LiScPtSi in F-43m by r2SCAN meta-GGA -> theoretical minimum direct band gap 1.76 eV, theoretical band gap including spin-orbit coupling 1.35 eV
BaCuSn2 in Cmcm by r2SCAN meta-GGA -> Ba 5d contribution to N(EF) in states per eV per Ba atom 0.42, Cu 3d contribution to N(EF) in states per eV per Cu atom 0.057, Sn 5s contribution to N(EF) in states per eV per Sn atom 0.024, Sn 5p contribution to N(EF) in states per eV per Sn atom 0.30
Co2Se3S in C2/m by r2SCAN+rVV10 -> resistivity–mean free path product along the worst axis 30.0 ×10⁻¹⁶ Ω m²
LaNi2As2 in I4/mmm by r2SCAN meta-GGA -> ωp 4.20 eV, root-mean-square Fermi velocity 4.94 ×10⁵ m/s, ρ0λ product 14.3 ×10⁻¹⁶ Ω m², plasma frequency along the direction where it is lowest 3.99 eV, ħω_p (max) 4.60 eV, ρ × λ (best axis) 12.4 ×10⁻¹⁶ Ω m²
Cr2VO5 in I41/amd by r2SCAN+U shifted to the HSE06 gap -> theoretical energy difference ΔE (absorption onset minus band gap) 0.36 eV, optical absorption edge at 10 μm⁻¹ (direct transitions only) 2.87 eV, direct absorption coefficient at 589 nm 0.00 per μm, ideal solar cell efficiency η (thickness L = 0.5 μm, direct absorption) 6.1 %
ZrTa2C3 in Immm by r2SCAN meta-GGA -> ωp 6.81 eV, root-mean-square Fermi velocity 8.68 ×10⁵ m/s, ρ0λ product 9.50 ×10⁻¹⁶ Ω m², plasma frequency along the direction where it is lowest 6.46 eV, ħω_p (max) 7.06 eV, ρ × λ (best axis) 8.82 ×10⁻¹⁶ Ω m²
BaRhZn3 in Pm-3m by r2SCAN meta-GGA -> minimum Rh–Zn interatomic distance 2.43 Å, minimum Ba–Zn interatomic distance 3.44 Å
BaSr2Ni in Cmcm by r2SCAN+rVV10 -> real part of the dielectric constant at a wavelength of 633 nm -5.7, optical dielectric constant (imaginary part, 633 nm) 12